Calculated properties

Crystal, System, Functional, Remark, Core-level Al 2p3/2 binding-energy shift (relative to Al bonded to 3 C in gaseous AlMe3) [eV]
amorphous Al2O3 with 7.2 OH groups/nm², "Al atom (bonded to 3 C, and to O of the surface) of intact adsorbed AlMe3, coverage 0.90 per nm²", PBEsol ΔSCF on r2SCAN+rVV10 geometries, "not checked against measurements; one small patch, and a learned potential made the glass; the surface is metastable, as it has a lower form; at best metastable, as a reacted form is lower; a bond of the surface opens", -2.41